| compound | symmetry | case | functional | result |
|---|---|---|---|---|
| CoIn2 | I4/mcm | - | MACE-MPA-0 (machine-learned potential) | bulk modulus 72 GPa |
| GaAl4PAs4 | P1 | Sb_As defect (site 4 of 4), on 1 of 12 sublattice sites | GGA-PBEsol | substitution energy 0.86 eV |